Simulation summary

Calculations on thermally activated ALD of ruthenium on Ru(0001) using Ru(C5H5)(CO)2(CH3)/HI/H₂ cycles (doses: 10 Pa for 2 s then 100 Pa for 10 s then 100 Pa for 10 s, with 5 s purges) with a mean-field microkinetic model on rev-vdW-DF2 (worse than guessing on published processes) (remark: this model missed its lab check; the model has no sink for the precursor's carbon, so any that stays limits growth; no growth of Ru, with solid C favoured; that may be false, as this functional puts deposition too far uphill) yield a net Ru GPC at 200 °C of 0.00 atoms/nm² and a net Ru GPC at 300 °C of 0.00 atoms/nm².